{"compound": "Cd₂SnSiO₆", "space_group": "R3", "system": "neutral O vacancy (next to 1 Si), 40-atom host supercell, chemical potentials taken from the elemental phases", "method": "SevenNet-0 (machine-learned potential)", "defect formation enthalpy ΔH_f [eV]": 3.72}
{"compound": "CoPt₄", "space_group": "I4/m", "system": "(110)-oriented surface, 4.3 Å thick film", "method": "HSE06", "remark": "doubtful: it includes the strain energy of another functional's geometry", "surface energy [J/m²]": 2.29}
{"compound": "H₂Cu₃O₂F₄", "space_group": "P2₁/c", "system": "neutral O vacancy, 44-atom supercell", "method": "r2SCAN", "remark": "not the ground state", "total spin magnetic moment of the cell [μB]": 10, "maximum spin magnetic moment on a single atom [μB]": 0.743}
{"compound": "Ag₃Sn", "space_group": "P6₃/mmc", "system": "neutral N at an interstitial site, in the tin-rich limit, using a cell of 24 atoms", "method": "HSE06", "remark": "doubtful: it includes the strain energy of another functional's geometry", "defect formation enthalpy ΔH_f [eV]": 3.45}
{"compound": "TaAu", "system": "(101) film, ~8 Å thick ({221} of the parent cubic lattice), outermost Au replaced by Hg", "method": "WC", "workfunction [eV]": 4.02}
{"compound": "Li2TlAsSe2S2", "space_group": "Fmm2", "method": "LDA", "m_h* (harmonic average over directions) [m_0]": 0.384, "maximum phonon frequency at Γ (simulation cell) [cm⁻¹]": 384.9, "enthalpy of mixing ΔH_mix from the I4̄2m end members Li₂TlAsS₄ and Li₂TlAsSe₄ [meV per atom]": -2.941}
{"compound": "HfZrNbS₆", "system": "neutral antisite Nb on the Zr sublattice in a sheet, 36-atom supercell", "method": "r2SCAN", "thickness t measured between outermost atomic centres [Å]": 3.032, "mean radial shift ⟨Δr⟩ of the defect's first neighbours (negative if inward) [Å]": -0.025, "maximum atomic displacement in the host lattice [Å]": 0.219}
{"compound": "K₂VBr₆", "space_group": "Fm3̄m", "system": "(111)-oriented surface, 5.9 Å thick film", "method": "PET-OMat-S (machine-learned potential)", "surface energy [J/m²]": 0.03}
{"compound": "MgMo₄Ir₅", "space_group": "P4/mmm", "system": "(110)-oriented surface, 3.9 Å thick film", "method": "HSE03", "D(E) averaged from about 0.2 eV below to about 0.2 eV above E_F [states/eV per atom]": 0.766}
{"compound": "Rb₂TeBr₂Cl₂I₂", "space_group": "C2/m", "method": "PET-MAD-S 1.6 (machine-learned potential)", "formation energy per atom [eV per atom]": -1.29}
{"compound": "Sc₆Sb₃AsSe₂", "space_group": "C2/m", "system": "neutral antisite Se on the Sc sublattice (site 1 of 2), 36-atom supercell", "method": "LDA", "D(E) averaged from about 0.4 eV below to about 0.4 eV above E_F [states/eV per atom]": 0.418}
{"compound": "Ba3InS4Cl", "space_group": "I4/mcm", "system": "neutral Ba vacancy (10-fold site), 36-atom cell", "method": "r2SCAN+D3(BJ)", "total spin magnetic moment of the cell [μB]": 2, "maximum spin magnetic moment on a single atom [μB]": 0.126}
{"compound": "NbWS₃Se", "space_group": "Pm", "system": "neutral Nb vacancy, 36-atom host supercell, chemical potentials taken from the elemental phases", "method": "HSE06+D3(BJ)", "remark": "doubtful: it includes the strain energy of another functional's geometry", "defect formation enthalpy ΔH_f [eV]": 7.60}
{"compound": "EuPt2Si2", "space_group": "Fmmm", "method": "PBEsol", "remark": "doubtful: the average over energy may be far from the value at the Fermi level itself, and can even change the other way", "D(E) averaged from about 0.4 eV below to about 0.4 eV above E_F [states/eV per atom]": 1.498}
{"compound": "TiV", "space_group": "P4/nmm", "system": "Nb substituting for Ti, 1 in 16", "method": "PET-OMAD-S (machine-learned potential)", "ΔE_sub [eV]": -0.02}
{"compound": "Ni₂PtF₈", "space_group": "C2/m", "method": "r2SCAN+rVV10", "remark": "not the ground state", "net spin moment [μB/atom]": 0.36}